DFT results

compound, symmetry, case, method, remark, result
BiInS2Te, Imm2, at 1 GPa, PBE, doubtful, hole mass (harmonic mean over directions) 2.360 m_e
HfSi3O8, C2, -, optB88-vdW, doubtful, hole mass (harmonic mean over directions) 4.118 m_e
BaSi6N8, No. 44, (100) plane strained biaxially by -1%, r2SCAN, -, "hole mass (harmonic mean over directions) 1.798 m_e; energy relative to the unstrained cell 3.153 meV/atom; mean in-plane stress, positive in tension -3.960 GPa"
K2NiF4-type TiSr2O4, -, (110) plane strained biaxially by +2%, PW91, doubtful, hole mass (harmonic mean over directions) 1.569 m_e
ZnPb3Se4, No. 156, -, PBEsol, -, hole mass (harmonic mean over directions) 0.497 m_e
Zn2MgO3, No. 36, uniaxial strain ∥ [010]: -3%, PBEsol, doubtful, hole mass (harmonic mean over directions) 0.801 m_e
SnSiC2, P3m1, -, GLLB-SC, -, hole mass (harmonic mean over directions) 0.412 m_e
ordered WSe0.5Te1.5, No. 164, "P-3m1 ordering, 20% unlike pairs", PBE+D3(BJ), doubtful, hole mass (harmonic mean over directions) 0.644 m_e
AlGaInP3, No. 156, "+2% (0001) biaxial strain, out-of-plane dimension fixed", TASK, -, hole mass (harmonic mean over directions) 0.295 m_e
CsRbZrBr3I3, C2, -, PBEsol, -, hole mass (harmonic mean over directions) 0.846 m_e
Li2TaNbO6, C2, -, PBEsol, doubtful, hole mass (harmonic mean over directions) 1.434 m_e
Mg6Cd2S7Se, No. 8, -, PBEsol+D3(BJ), -, hole mass (harmonic mean over directions) 0.607 m_e
Al2LiNaSe4, No. 20, -, PBEsol, -, hole mass (harmonic mean over directions) 0.855 m_e; shear modulus (Hill average) 8.81 GPa; Young's modulus (Hill average) 23.84 GPa; Poisson's ratio (Hill average) 0.352; longitudinal speed of sound in a polycrystal 3.421 km/s
cubic ZrO2, Fm-3m, at 9 GPa, PBE, -, hole mass (harmonic mean over directions) 0.706 m_e
spinel Al2CdO4, -, -, PBE+D3(BJ), doubtful, hole mass (harmonic mean over directions) 0.727 m_e
Ca2TiSnO6, Fm-3m, -, PBE, doubtful, hole mass (harmonic mean over directions) 1.127 m_e